monolayer H-WTe2 on a polar monolayer of CuInP2S6, √3×√3 on 1×1 cells, rotated by 30°, the polar layer strained to fit by r2SCAN+rVV10 (remark: not checked against measurements) => ε_biax(CuInP2S6 layer) 0.76 %, size of the electrostatic potential jump across an isolated CuInP2S6 layer strained to this lattice 0.488 V, biaxial strain of the H-WTe2 layer 0.00 %